| Formula | Case | Functional | Peak magnitude of the restoring force acting on the N recoil [eV/Å] | Height gained by the nitrogen atom at the force maximum [Å] | Polar emission angle as the N comes clear of the surface [deg] | Kinetic energy of N parallel to the surface at the moment of escape [eV] | Kinetic energy of the substrate when N clears the surface [eV] | max. displacement in the slab as the N gets clear [Å] |
|---|---|---|---|---|---|---|---|---|
| initially clean Mo(100) with 10.1 N atoms added per nm² | recoil ejection of N from the surface, T = 0 K, cell area A = 0.79 nm², E_recoil = 7.976 eV, outward and ⊥ surface, outermost N bound to 5 substrate Mo atoms, single trajectory | r2SCAN molecular dynamics | 4.49 | 1.24 | 62 | 0.38 | 0.33 | 0.34 |
| initially clean TiN(100) in which N is replaced by 3 Cl, 2.8 per square nanometre | recoil ejection of N from the surface, N sitting 2.65 Å below the top atom, 4-fold coordinated to substrate Ti, one run after a 11.79 eV kick straight out along the normal, lateral cell area 0.71 nm², 0 K | r2SCAN molecular dynamics | 6.28 | 1.16 | 14 | 0.06 | 1.20 | 0.61 |